formula; symmetry; case; functional; remark; A_iso(¹⁷⁷Hf) [MHz]; axial part (A∥ − A_iso)/2 of the ¹⁷⁷Hf hyperfine tensor [MHz]
monoclinic HfO2; P21/c; Sn on Hf's site next to Zr on Hf's site, charge -1, spin 1/2, about C1 symmetry, nucleus: Hf with 7 O at 2.06 to 2.23 Å, 4.0 Å from the atom with the most spin; DD-PBE0 on HSE06 geometries; "this charge is never the stable one; the isotropic part lacks core polarization"; 7.17; 0.80
ZrHfO4; Pc; Y_Zr–W_Hf complex, polar orthorhombic phase, Hf and Zr in alternate (001) planes, charge -1, spin 1, about C1 symmetry, nucleus: Hf with 7 O at 2.03 to 2.26 Å, 3.48 Å from the atom with the most spin; HSE06 hybrid DFT; "hardly checked against measurements for such a metal; the isotropic part lacks core polarization"; 5.71; 0.27